With DFT (r2SCAN), we obtain for ScNiLiAl [F-43m, cubic] a volume of 14.5 Å³ per atom.
Calculations on Ni2AgCu5 [C2/m, monoclinic] ((010) in-plane biaxial strain of -2%) with PET-OMat-S (machine-learned potential) yield a volume of 12.0 Å³ per atom.
Calculations on Y2NiZn [P4/mmm, tetragonal] with PBEsol+DMFT yield a calculated band gap of 0.00 eV.
With DFT (LDA), we obtain for TlSe-type InGaSe2 [I4/mcm, tetragonal] (pressure: 1 GPa) a volume of 23.0 Å³ per atom.
Calculations on V2CuGa [Ama2, orthorhombic] with WC yield a density of states within about 0.2 eV of the Fermi level of 0.948 states/eV per atom.
With DFT (r2SCAN), we obtain for HfZrTi2Si8 [Pm] (+0.8% biaxial strain in the (100) plane) a lattice constant a of 7.182 Å, a lattice constant b of 3.637 Å, a lattice constant c of 7.382 Å, a density of 5.242 g/cm³, a mean distance to the nearest neighbour of 2.530 Å and a shortest distance from Zr to its first shell of neighbours of 2.698 Å.
Calculations on C10H5Cl2NO2 [P-1, triclinic] (pressure: 1 GPa) with GW (G0W0@r²SCAN) yield a calculated band gap of 4.98 eV.
Calculations on TiMnIrRu [P42/mmc] with hybrid DFT (HSE06) (remark: doubtful: it includes the strain energy of another functional's geometry) yield an energy relative to the F-43m order of -9.180 meV/atom.
With r²SCAN+SOC, we obtain for Ti2Te [P63/mmc] a density of states within about 0.2 eV of the Fermi level of 0.715 states/eV per atom.
Calculations on Ba3CaLa2N4 [Pm, monoclinic] (pressure: 1.5 GPa) with DFT (r2SCAN) yield a density of states within about 0.2 eV of the Fermi level of 0.316 states/eV per atom.
With DFT-PBEsol, we obtain for VTe [Cmcm, orthorhombic] (under uniaxial strain of -1.2% in the [100] direction) (remark: doubtful: the result may have an error that comes from the set-up or the analysis) a largest spin moment on one atom of 1.922 μB.
With WC, we obtain for BaTiSe3 [Pm-3m] a density of states within about 0.2 eV of the Fermi level of 0.381 states/eV per atom.
With PET-OMAD-S (machine-learned potential), we obtain for LiCo2SbSe4 [I-42m, tetragonal] ((001) in-plane biaxial strain of -1%) an energy relative to the unstrained cell of 0.480 meV/atom and a mean in-plane stress, positive in tension of -0.353 GPa.
Calculations on Pt7Ni [Fm-3m, cubic] with MACE-MPA-0 (machine-learned potential) yield a lowest optical phonon at the zone centre (negative if imaginary) of 66.93 cm⁻¹.
Calculations on RbTlAg2Te2 [P-3m1] (on the lattice of RbKAg2Te2) with hybrid DFT (HSE06) yield a calculated band gap of 1.11 eV.
With TASK, we obtain for Cd2La3YO8 [Amm2, orthorhombic] a median energy of the optical transitions of 9.091 eV.
Calculations on C3H5N9 [P-1] with r²SCAN+D3(BJ) yield a mean electron mass of 2.33 electron masses.
Calculations on Ca8Co [Fm-3m, cubic] with DFT-PBEsol yield an energy of formation of 0.06 eV per atom.
With MACE-MPA-0+D3(BJ) (machine-learned potential), we obtain for In7P5As2 [I-4m2, tetragonal] a volume of 26.7 Å³ per atom.
Calculations on CrFCl2 [Immm, orthorhombic] with hybrid DFT (HSE06) yield a largest spin moment on one atom of 2.922 μB.
With PBEsol+U, we obtain for AgNiF4 [P21/c, monoclinic] (↑↓↑↓ spin order) a calculated band gap of 0.21 eV.
Calculations on K2PtCl6 [P4/mnc, tetragonal] with DFT-PBEsol (remark: doubtful) yield a mean electron mass of 0.72 electron masses.
With AM05, we obtain for Sc3PtGa5 [P-62m, hexagonal] a calculated band gap of 0.00 eV.
Calculations on Ca2LaPt2PdGa3 [Amm2, orthorhombic] with DFT (r2SCAN) (remark: doubtful: the k-mesh, or the interpolation on it, may be too coarse) yield a lattice constant a of 4.120 Å, a lattice constant b of 12.49 Å and a lattice constant c of 7.162 Å.
Calculations on Ru2AgNiAl4 [P4mm, tetragonal] with AM05 yield a calculated band gap of 0.00 eV.
Calculations on body-centered cubic Ar with HSE06+D3 yield a volume of 44.3 Å³ per atom.
Calculations on YTi2BiO6 [I4mm] with WC yield a density of states within about 0.2 eV of the Fermi level of 0.250 states/eV per atom, a spin polarisation near the Fermi level of 74.97 % and a largest spin moment on one atom of 0.795 μB.
Calculations on Bi2LaAlO6 [R3] with r²SCAN+rVV10 (remark: doubtful: it includes the strain energy of another functional's geometry) yield an energy of formation of -2.36 eV per atom.
Calculations on β-MoSi2 [P6222, hexagonal] with PBEsol+DMFT yield a largest lasting moment of a d shell in the paramagnet of 0.033 μB and a largest instantaneous moment of a d shell of 1.674 μB.
Calculations on Al4N2PSb [Amm2, orthorhombic] with WC yield a density of states within about 0.2 eV of the Fermi level of 0.275 states/eV per atom.
With rSCAN, we obtain for Mg2CdZnO4 [P3m1] (+1.2% biaxial strain in the (0001) plane) a mean electron mass of 0.29 electron masses.
With DFT (LDA), we obtain for Al3BAs3Sb [Amm2, orthorhombic] a calculated band gap of 0.84 eV.